Computed values

LaNi4Zn2 in I4/mmm, (101) surface, 11.7 Å film; vdW-DF2; calculated bandgap: 0.00 eV
MgTiZn2, (110)-oriented slab, film thickness ~9 Å; PBEsol; calculated bandgap: 0.00 eV